{"compound": "non-crystalline In–Ga–Zn oxide with [In]:[Ga]:[Zn] = 1:4:1", "system": "metal atom (of those within 4 Å) whose 1s level changes most at an O vacancy (charge +2)", "method": "r²SCAN", "remark": "such values missed their lab check; a learned potential made the glass; most sites include a lasting rearrangement of the glass", "maximum magnitude of C_Q(⁷¹Ga) over 21 such Ga sites [MHz]": 62.4, "std. dev. (1σ) of abs(C_Q) for ⁷¹Ga over 21 sites where the atom is Ga [MHz]": 14.2, "mean magnitude of the ⁷¹Ga quadrupole coupling constant C_Q over the 16 sites bonded to 4 O [MHz]": 24.6, "mean magnitude of the ⁷¹Ga quadrupole coupling constant C_Q over the 4 sites bonded to 5 O [MHz]": 15.8}
{"compound": "Mo3Si", "space_group": "Pm-3n", "system": "Sn migration by the vacancy mechanism, on Mo's site, paired with a vacancy of Mo", "method": "optB86b-vdW on r²SCAN geometries", "remark": "not checked against measurements; an upper bound; activation energies built on it missed their lab check", "energy barrier for migration parallel to [010] [eV]": 3.35, "upper-bound activation energy for migration in three dimensions [eV]": 3.58, "highest saddle-point energy for solute jumps, relative to the most stable solute–vacancy pair [eV]": 1.87}
{"compound": "hafnium zirconate (HfZrO4)", "space_group": "Pc, #7", "system": "point defect N_i, M_tot = 1 μ_B at q = -2, M_tot = 0 μ_B at q = -3", "method": "DD-r²SCAN", "remark": "one charge is never the lowest (negative U); the same atoms are lower as another defect; the host also self-traps holes; such values missed their lab check", "classical (Franck-Condon) emission energy for radiative hole capture at charge -3 [eV]": 1.66, "optical ionization energy (vertical) for hole detrapping from charge -2 [eV]": 4.88}
{"compound": "rutile tin(IV) oxide", "system": "point defect Ca_Sn, charge +1, spin 3/2, about Cs symmetry, nucleus: Sn with 6 O at 2.00 to 2.13 Å, 2.13 Å from the atom with the most spin", "method": "DD-PBE0 on HSE06 geometries", "remark": "the ground state is unsure; the isotropic part lacks core polarization", "isotropic ¹¹⁹Sn hyperfine coupling constant A_iso [MHz]": 47.9, "anisotropic part (A∥ − a)/2 of the ¹¹⁹Sn hyperfine interaction [MHz]": 1.61}
{"compound": "I-doped Ru(10-11) (one substitutional dopant, site 4.4 Å below the surface)", "method": "rev-vdW-DF2", "remark": "this method missed its lab check on pure metals", "formation energy of substitutional I on the Ru site relative to HI(g) − 1/2 H2(g) and Ru(s) [eV]": 3.50}
{"compound": "conversion of surface-bound Mo(N(CH3)2)4 into Mo(CH3NCH2)(N(CH3)2)3* and an adsorbed H atom on a (321) molybdenum surface with a coadsorbed NH layer of 10.8 per nm²", "system": "in-plane cell area 1.67 nm²", "method": "RPBE//rev-vdW-DF2", "remark": "the reactant is unbound in this method, so this means little", "barrier height from the adsorbed reactant to the transition state [eV]": 1.43}
{"compound": "quartz (silicon(IV) oxide)", "space_group": "P3_221, #154", "system": "point defect Ag_Si, charge +1, spin 1, about C1 symmetry, nucleus: Si with 4 O at 1.59 to 1.70 Å, 1.7 Å from the atom with the most spin, mean of 2 alike", "method": "r²SCAN on HSE06 geometries", "remark": "a lower, rearranged state exists; may be spin-contaminated; the isotropic part lacks core polarization", "A_iso(²⁹Si) [MHz]": 17.3, "anisotropic ²⁹Si hyperfine constant b (A∥ = a + 2b) [MHz]": -0.46}
{"compound": "Nb segregant at the Ti-terminated Ir(111)/TiN(111) coincidence interface", "system": "solute on the most compressed Ir site, one per 1.02 nm², 16:13 cell match, 13.9° rotation, TiN strain 0.8% and 0.8%", "method": "r²SCAN", "remark": "not checked against measurements; an idealized interface, with no sites tried inside the TiN", "ΔE_seg (bulk Ir substitutional reference, negative = exothermic segregation) [eV]": 0.35}